Calculated properties

Within r2SCAN+rVV10, Pb2MgSnCl8 in P2/m, No. 10 is found to have a computed VBM–CBM gap of 3.1 eV. VCo6Zn5 in Cmmm, No. 65 was studied in DFT (r2SCAN), where its computed VBM–CBM gap equals 0.0 eV. Within DFT (r2SCAN), Zr3Ir5 in Cmmm, No. 65 is found to have a computed VBM–CBM gap of 0.0 eV. Within hybrid DFT (HSE06), NASICON-type NaZr2(PO4)3 is found to have a computed VBM–CBM gap of 6.2 eV.